Calculated properties

r2SCAN+D3(BJ) predicts that a Sb-on-S substitution (Sb_S) (site 4 of 4) in TaS4 (C2/c, no. 15) (6.25% Sb substitution) has a lattice constant b of 10.74 angstrom, a c-axis lattice parameter of 6.983 angstrom, a mean nearest-neighbor distance dNN of the dopant site of 2.466 angstrom and a per-atom volume change ΔV/V0 of 2.721 %.